Computed values

## hydroxylated m-HfO2(-111) with terminal and bridging OH coverages of 2.3 and 2.3 nm⁻², surface Hf atom (bonded to 6 O, and to O of the adsorbate; 1.6 Å below the adsorbate-free surface's top heavy atom; one of 2 alike) beside the adsorbed product of the step O-H* + Ti(OiPr)4 → O-Ti(OiPr)3* + iPrOH, adsorbed at an areal density of 0.76/nm²
PBEsol ΔSCF on r2SCAN+rVV10 geometries results
remark: its lab check passed, but had no case like this; the product may have lower forms; less sure for a transition metal in a compound
Hf 4f7/2 core-level shift with respect to the substrate line: 0.09 eV

## dehydrated a-SiO2 surface carrying free OH groups (1.4 per nm²) alongside strained, exposed Si atoms, Hf atom (in F2Hf; bonded to 2 F, and to 3 O of the surface) of reacted HfF4 (split into F2Hf (on O) and 2 × F (on Si)), adsorbed at an areal density of 0.69/nm²
r2SCAN ΔSCF on r2SCAN+rVV10 geometries results
remark: not checked against measurements; one small patch, and a learned potential made the glass; the surface is metastable, as it has a lower form; other products may be lower; less sure for a transition metal in a compound
Hf 4f7/2 CLS relative to Hf coordinated to 4 F in an isolated HfF4 molecule: -2.06 eV
Hf 4f7/2 BE shift, initial-state part (reference: Hf bonded to 4 F in gas-phase HfF4): -0.68 eV
Hf 4f7/2 BE shift due to final-state effects, referenced to Hf with 4 bonded F neighbors in HfF4 vapor: -1.38 eV